Calculated properties

At the r2SCAN+rVV10 level, the reaction Hf-O + CH3OH → Hf-OCH3 + H-O of one molecule with one Hf-O bond in glassy HfSiO4 (in the product, at one 1.87 Å Hf–O bond picked for a low product, with the attacked Hf bonded to 6 O, and the leaving O to 2 Hf at 149° to the bond) (remark: a learned potential made the glass; other bonds change too; the attacked bond doesn't fully break) shows a r(Hf_attacked–O_leaving) of 2.10 angstrom, a distance between the attacked Hf and the O of the molecule of 1.99 angstrom, a distance between the O of the molecule and the transferred H of 3.54 angstrom and an interatomic distance between the departing O and the migrating H of 0.97 angstrom. At the r2SCAN+rVV10 level, the reaction Hf-O + H2 → Hf-H + H-O of one molecule with one Hf-O bond in glassy La2Hf2O7 (at one 1.98 Å bond picked for a low transition state, with the attacked Hf bonded to 6 O, and the leaving O to 1 Hf and 2 La at angles of 106° and 128° to the bond, at the transition state) (remark: a learned potential made the glass; other bonds change too; the attacked bond doesn't fully break) shows a r(Hf_attacked–O_leaving) of 2.12 angstrom, a Hf(attacked)–H(attacking, from the molecule) distance of 2.83 angstrom, an interatomic distance between the reacting molecule's attacking H and the migrating H of 1.20 angstrom and an interatomic distance between the departing O and the migrating H of 1.05 angstrom.